First-principles data

| Formula | Space group | Case | Functional | Remark | Result |
|---|---|---|---|---|---|
| MnFePt₃Ni₃ | C2/m, no. 12 | - | GGA-PBEsol | - | bulk modulus 229 GPa |
| C₂H₆Cl₅SeTa | Cmc2₁, no. 36 | +1% biaxial strain in the (001) plane | rVV10 | - | hole effective mass mh* harmonically averaged over directions 3.747 m₀; elastic strain energy 0.216 meV per atom; average in-plane normal stress (+ tensile, − compressive) 0.202 GPa |
| Ca₂LaPt₂PdGa₃ | Amm2, no. 38 | - | DFT-LDA | - | average DOS within approximately ±0.2 eV of the Fermi level 0.553 states/eV per atom |
| La₂Pt₃ZnSn₄ | P-4m2, no. 115 | +3% biaxial strain in the (001) plane, other dimensions held | GGA-PBEsol | - | average DOS within approximately ±0.2 eV of the Fermi level 0.445 states/eV per atom; average in-plane normal stress (+ tensile, − compressive) 5.633 GPa |
| Hf₂ZrSnS₈ | P1, no. 1 | P1 order | N12 | doubtful | me* 0.54 m₀ |
| Ba2SiO4 | P21/m | -2.4% biaxial strain in the (100) plane | MACE-MPA-0+D3(BJ) (machine-learned potential) | - | elastic strain energy 5.780 meV per atom; average in-plane normal stress (+ tensile, − compressive) -2.183 GPa |
| SrTiPb₂O₆ | F-43m, no. 216 | - | r2SCAN meta-GGA | - | me* 0.36 m₀ |
| ordered Sc₀.₅Ga₀.₅N | P3m1, no. 156 | at 3 GPa | GGA-PBEsol | without LO-TO splitting | maximum zone-center phonon frequency (no LO-TO splitting) 628 cm-1 |
| m-HfO₂ | - | - | GGA-PBEsol | - | me* 1.26 m₀ |
| ordered Hf₀.₇₅Zr₀.₂₅O₂ | P-4m2, no. 115 | - | GGA-PBEsol | doubtful | static k value 60.3 |
| TiNb₂Si₂C₅ | P3m1, no. 156 | - | GGA-PBEsol | - | average DOS within approximately ±0.2 eV of the Fermi level 0.405 states/eV per atom |
| ordered AlP₀.₂As₀.₈ | Imm2, no. 44 | - | GGA-PBEsol | doubtful: two programs disagree under PBEsol | hole effective mass mh* harmonically averaged over directions 0.411 m₀ |
| Hf₄VCN₄ | I4mm, no. 107 | - | MACE-MPA-0 (machine-learned potential) | - | C44 112.4 GPa; Poisson's ratio (Hill) 0.281; polycrystalline P-wave velocity 6.105 km/s; S-wave velocity of the polycrystalline material 3.372 km/s; Debye temperature from elastic constants 497.5 K |
| Fe5CoAl2 | Pbam | on the lattice of Fe5CoGa2 | LDA (VWN) | - | average DOS within approximately ±0.4 eV of the Fermi level 0.905 states/eV per atom; spin polarisation of the electronic states near the Fermi level -49.49 %; largest on-site spin moment 2.374 Bohr magnetons |
| TiWCo₅Pt | Pmm2, no. 25 | - | r2SCAN meta-GGA | - | Debye temperature from elastic constants 509.6 K |
| C₁₇H₁₀FN₃O₂ | P-1, no. 2 | at 4.5 GPa | evGW0@r2SCAN | - | computed min. direct gap 3.949 eV |